Simulation summary

formula, system, theory, remark, result
reduced-density amorphous InGaZnO4 (ρ = 4.75 g cm⁻³), "mean spectrum of 8 random O atoms, pristine, quenched model 8, 1 eV broadening, energies calibrated against the measured ZnO peak", LAK with a full core hole on r²SCAN geometries, not checked against measurements; a learned potential made the glass, peak cross-section of the O K-edge absorption (1st of 2 peaks) 0.78 Mb; peak cross-section of the O K-edge absorption (2nd of 2 peaks) 0.82 Mb
amorphous gallium-zinc oxide (1:2 Ga:Zn), "O atom (neighbours Ga at 1.85 Å (which has 4 O), Zn at 2.02 Å (4 O), Zn at 2.03 Å (4 O), Zn at 2.20 Å (4 O); 2.89 Å from the defect) at an O vacancy (charge 0; the missing O was bonded to 2 Ga and 1 Zn; nearest metals Ga at 1.5 Å, Ga at 1.6 Å, Zn at 2.0 Å, Zn at 2.7 Å and Zn at 3.6 Å), convolved with a 1 eV broadening function, energies calibrated on the observed peak of ZnO", r²SCAN with half a core hole, not checked against measurements; a learned potential made the glass, peak cross-section of the O K-edge absorption (1st of 3 peaks) 0.99 Mb; peak cross-section of the O K-edge absorption (2nd of 3 peaks) 1.09 Mb; peak cross-section of the O K-edge absorption (3rd of 3 peaks) 0.64 Mb
amorphous indium-zinc oxide (5:1 In:Zn), "O atom (neighbours Zn at 1.93 Å (which has 4 O), In at 2.07 Å (6 O), In at 2.10 Å (5 O)), pristine, quenched model 6, 1 eV broadening, energies calibrated against the measured ZnO peak", LAK with a full core hole on r²SCAN geometries, not checked against measurements; a learned potential made the glass, peak cross-section of the O K-edge absorption (1st of 4 peaks) 0.88 Mb; peak cross-section of the O K-edge absorption (2nd of 4 peaks) 0.65 Mb; peak cross-section of the O K-edge absorption (3rd of 4 peaks) 0.60 Mb; peak cross-section of the O K-edge absorption (4th of 4 peaks) 0.37 Mb
"In-Ga-Zn oxide (amorphous, 2:3:1 metal atomic ratio)", "O atom (of a hydroxyl; neighbours Ga at 1.88 Å (which has 4 O), In at 2.15 Å (6 O); H at 0.975 Å; 0.98 Å from the defect) at interstitial H (charge +1; as a hydroxyl; nearest metals Ga at 2.4 Å, Ga at 2.6 Å, In at 2.7 Å, Ga at 2.8 Å and Ga at 3.0 Å), convolved with a 1 eV broadening function, energies calibrated on the observed peak of ZnO", r²SCAN with half a core hole, not checked against measurements; a learned potential made the glass, peak cross-section of the O K-edge absorption (1st of 2 peaks) 1.06 Mb; peak cross-section of the O K-edge absorption (2nd of 2 peaks) 1.61 Mb
"In-Ga-Zn oxide (amorphous, 3:1:1 metal atomic ratio)", "O atom (neighbours Ga at 1.89 Å (which has 5 O), Zn at 2.00 Å (4 O), In at 2.09 Å (6 O)), pristine, quenched model 6, 1 eV broadening, energies calibrated against the measured ZnO peak", r²SCAN with half a core hole, not checked against measurements; a learned potential made the glass, peak cross-section of the O K-edge absorption (1st of 3 peaks) 0.91 Mb; peak cross-section of the O K-edge absorption (2nd of 3 peaks) 1.04 Mb; peak cross-section of the O K-edge absorption (3rd of 3 peaks) 0.49 Mb
"In-Ga-Zn oxide (amorphous, 10:1:1 metal atomic ratio)", "O atom (neighbours Ga at 1.85 Å (which has 5 O), In at 2.08 Å (5 O), In at 2.11 Å (5 O)), pristine, quenched model 7, 1 eV broadening, energies calibrated against the measured ZnO peak", r²SCAN with half a core hole, not checked against measurements; a learned potential made the glass, peak cross-section of the O K-edge absorption (1st of 2 peaks) 1.09 Mb; peak cross-section of the O K-edge absorption (2nd of 2 peaks) 1.00 Mb
amorphous Ga-Zn oxide (Ga:Zn = 2:1), "O atom (of a hydroxyl; neighbours Ga at 1.93 Å (which has 5 O), Zn at 2.08 Å (5 O), Zn at 2.16 Å (5 O); H at 0.973 Å; 0.97 Å from the defect) at interstitial H (charge +1; as a hydroxyl; nearest metals Zn at 2.4 Å, Ga at 2.4 Å, Ga at 2.5 Å, Zn at 2.6 Å and Ga at 2.7 Å), 1 eV broadening, energy scale calibrated to ZnO's measured peak", LAK with a full core hole on r²SCAN geometries, not checked against measurements; a learned potential made the glass, peak cross-section of the O K-edge absorption (1st of 2 peaks) 1.84 Mb; peak cross-section of the O K-edge absorption (2nd of 2 peaks) 1.00 Mb
amorphous In-Ga oxide (In:Ga = 1:2), "O atom (neighbours Ga at 1.89 Å (which has 5 O), Ga at 2.07 Å (5 O), In at 2.09 Å (5 O), In at 2.22 Å (6 O); 3.97 Å from the defect) at an O vacancy (charge +2; the missing O was bonded to 2 In and 1 Ga; nearest metals Ga at 2.1 Å, In at 2.4 Å, In at 2.7 Å, Ga at 3.0 Å and Ga at 3.4 Å), 1 eV broadening, energy scale calibrated to ZnO's measured peak", r²SCAN with half a core hole, not checked against measurements; a learned potential made the glass, peak cross-section of the O K-edge absorption (1st of 3 peaks) 1.16 Mb; peak cross-section of the O K-edge absorption (2nd of 3 peaks) 0.96 Mb; peak cross-section of the O K-edge absorption (3rd of 3 peaks) 0.52 Mb
"In-Ga-Zn oxide (amorphous, 3:2:1 metal atomic ratio)", "O atom (neighbours Ga at 1.87 Å (which has 4 O), In at 2.08 Å (5 O), Zn at 2.08 Å (5 O), In at 2.20 Å (6 O)), pristine, quenched model 8, 1 eV broadening, energies calibrated against the measured ZnO peak", r²SCAN with a full core hole, not checked against measurements; a learned potential made the glass, peak cross-section of the O K-edge absorption (1st of 2 peaks) 1.14 Mb; peak cross-section of the O K-edge absorption (2nd of 2 peaks) 0.45 Mb
"In-Ga-Zn oxide (amorphous, 1:1:2 metal atomic ratio)", "O atom (neighbours In at 2.09 Å (which has 5 O), In at 2.11 Å (6 O), In at 2.18 Å (5 O)), lower-energy rearrangement of defect-free quenched sample 7, with a broadening of 1 eV, photon energies calibrated to the peak measured for ZnO", r²SCAN with half a core hole, not checked against measurements; a learned potential made the glass, peak cross-section of the O K-edge absorption (1st of 4 peaks) 1.18 Mb; peak cross-section of the O K-edge absorption (2nd of 4 peaks) 0.90 Mb; peak cross-section of the O K-edge absorption (3rd of 4 peaks) 0.69 Mb; peak cross-section of the O K-edge absorption (4th of 4 peaks) 0.66 Mb
amorphous In-Ga oxide (In:Ga = 1:1), "O atom (neighbours In at 2.09 Å (which has 5 O), In at 2.13 Å (6 O), Ga at 2.19 Å (5 O), In at 2.23 Å (6 O)), defect-free, quenched sample 2, rearranged to a lower form, 1 eV broadening, energy scale calibrated to ZnO's measured peak", r²SCAN with half a core hole, not checked against measurements; a learned potential made the glass, peak cross-section of the O K-edge absorption (1st of 2 peaks) 1.22 Mb; peak cross-section of the O K-edge absorption (2nd of 2 peaks) 1.07 Mb
amorphous In2O3, "O atom (neighbours In at 2.08 Å (which has 5 O), In at 2.17 Å (6 O), In at 2.20 Å (6 O), In at 2.58 Å (6 O)), defect-free, quenched sample 5, 1 eV broadening, energy scale calibrated to ZnO's measured peak", r²SCAN with a full core hole, not checked against measurements; a learned potential made the glass, peak cross-section of the O K-edge absorption (1st of 2 peaks) 1.08 Mb; peak cross-section of the O K-edge absorption (2nd of 2 peaks) 0.82 Mb
amorphous Ga2O3, "O atom (neighbours Ga at 1.85 Å (which has 5 O), Ga at 1.89 Å (4 O), Ga at 1.90 Å (5 O); 2.39 Å from the defect) at an O vacancy (charge +2; the missing O was bonded to 4 Ga; nearest metals Ga at 2.0 Å, Ga at 2.1 Å, Ga at 2.5 Å, Ga at 2.7 Å and Ga at 3.1 Å), 1 eV broadening, energy scale calibrated to ZnO's measured peak", r²SCAN with a full core hole, not checked against measurements; a learned potential made the glass, peak cross-section of the O K-edge absorption (1st of 3 peaks) 1.36 Mb; peak cross-section of the O K-edge absorption (2nd of 3 peaks) 1.02 Mb; peak cross-section of the O K-edge absorption (3rd of 3 peaks) 0.46 Mb
"In-Ga-Zn oxide (amorphous, 2:1:1 metal atomic ratio)", "O atom (neighbours Ga at 1.85 Å (which has 4 O), Zn at 1.99 Å (4 O), In at 2.12 Å (6 O), In at 2.33 Å (5 O)), pristine, quenched model 5, 1 eV broadening, energies calibrated against the measured ZnO peak", r²SCAN with a full core hole, not checked against measurements; a learned potential made the glass, peak cross-section of the O K-edge absorption (1st of 2 peaks) 1.12 Mb; peak cross-section of the O K-edge absorption (2nd of 2 peaks) 0.96 Mb
"In-Ga-Zn oxide (amorphous, 3:1:2 metal atomic ratio)", "O atom (neighbours In at 2.12 Å (which has 5 O), Zn at 2.15 Å (4 O), In at 2.17 Å (6 O), In at 2.29 Å (6 O)), pristine, quenched model 6, 1 eV broadening, energies calibrated against the measured ZnO peak", r²SCAN with a full core hole, not checked against measurements; a learned potential made the glass, peak cross-section of the O K-edge absorption (1st of 2 peaks) 1.13 Mb; peak cross-section of the O K-edge absorption (2nd of 2 peaks) 0.69 Mb
amorphous indium-zinc oxide (1:2 In:Zn), "O atom (of a hydroxyl; neighbours Zn at 2.04 Å (which has 4 O), In at 2.17 Å (6 O), In at 2.24 Å (5 O); H at 0.979 Å; 0.98 Å from the defect) at interstitial H (charge +1; as a hydroxyl; nearest metals Zn at 2.5 Å, In at 2.5 Å, In at 2.7 Å, In at 2.7 Å and In at 2.8 Å), convolved with a 1 eV broadening function, energies calibrated on the observed peak of ZnO", LAK with a full core hole on r²SCAN geometries, not checked against measurements; a learned potential made the glass, peak cross-section of the O K-edge absorption (1st of 2 peaks) 1.22 Mb; peak cross-section of the O K-edge absorption (2nd of 2 peaks) 1.18 Mb
amorphous In-Ga-Zn oxide (In:Ga:Zn = 1:3:6), "O atom (neighbours Ga at 1.85 Å (which has 4 O), Zn at 1.93 Å (4 O), Zn at 2.03 Å (4 O)), defect-free, quenched sample 8, 1 eV broadening, energy scale calibrated to ZnO's measured peak", r²SCAN with half a core hole, not checked against measurements; a learned potential made the glass, peak cross-section of the O K-edge absorption (1st of 3 peaks) 0.98 Mb; peak cross-section of the O K-edge absorption (2nd of 3 peaks) 1.05 Mb; peak cross-section of the O K-edge absorption (3rd of 3 peaks) 0.51 Mb
amorphous indium-zinc oxide (1:5 In:Zn), "O atom (neighbours Zn at 1.94 Å (which has 4 O), Zn at 1.97 Å (5 O), Zn at 2.10 Å (5 O), In at 2.12 Å (6 O)), pristine, quenched model 2, 1 eV broadening, energies calibrated against the measured ZnO peak", r²SCAN with half a core hole, not checked against measurements; a learned potential made the glass, peak cross-section of the O K-edge absorption (the only peak) 1.13 Mb
amorphous indium-gallium oxide (1:5 In:Ga), "O atom (neighbours Ga at 1.85 Å (which has 5 O), Ga at 1.88 Å (5 O), Ga at 1.94 Å (4 O); 2.62 Å from the defect) at an O vacancy (charge 0; the missing O was bonded to 3 Ga; nearest metals Ga at 1.5 Å, Ga at 1.6 Å, Ga at 2.1 Å, Ga at 3.3 Å and Ga at 3.4 Å), convolved with a 1 eV broadening function, energies calibrated on the observed peak of ZnO", r²SCAN with a full core hole, not checked against measurements; a learned potential made the glass, peak cross-section of the O K-edge absorption (1st of 5 peaks) 0.90 Mb; peak cross-section of the O K-edge absorption (2nd of 5 peaks) 1.09 Mb; peak cross-section of the O K-edge absorption (3rd of 5 peaks) 0.64 Mb; peak cross-section of the O K-edge absorption (4th of 5 peaks) 0.58 Mb; peak cross-section of the O K-edge absorption (5th of 5 peaks) 0.61 Mb
"In-Ga-Zn oxide (amorphous, 2:1:3 metal atomic ratio)", "O atom (neighbours Ga at 1.81 Å (which has 4 O), Zn at 2.05 Å (4 O), In at 2.16 Å (6 O)), pristine, quenched model 5, 1 eV broadening, energies calibrated against the measured ZnO peak", LAK with a full core hole on r²SCAN geometries, not checked against measurements; a learned potential made the glass, peak cross-section of the O K-edge absorption (1st of 2 peaks) 0.94 Mb; peak cross-section of the O K-edge absorption (2nd of 2 peaks) 0.99 Mb
amorphous Ga-Zn oxide (Ga:Zn = 1:1), "O atom (neighbours Ga at 1.82 Å (which has 4 O), Ga at 1.83 Å (4 O), Zn at 1.96 Å (4 O)), defect-free, quenched sample 3, 1 eV broadening, energy scale calibrated to ZnO's measured peak", r²SCAN with a full core hole, not checked against measurements; a learned potential made the glass, peak cross-section of the O K-edge absorption (the only peak) 1.24 Mb
amorphous In-Ga-Zn oxide (In:Ga:Zn = 1:4:1), "O atom (neighbours Ga at 1.83 Å (which has 4 O), Ga at 1.92 Å (5 O), In at 2.12 Å (6 O); 3.65 Å from the defect) at an O vacancy (charge 0; the missing O was bonded to 1 In and 2 Ga; nearest metals In at 1.2 Å, Ga at 1.6 Å, Ga at 3.2 Å, Ga at 3.3 Å and Ga at 3.4 Å), 1 eV broadening, energy scale calibrated to ZnO's measured peak", LAK with a full core hole on r²SCAN geometries, not checked against measurements; a learned potential made the glass; includes a lasting rearrangement of the glass, peak cross-section of the O K-edge absorption (1st of 2 peaks) 0.91 Mb; peak cross-section of the O K-edge absorption (2nd of 2 peaks) 0.77 Mb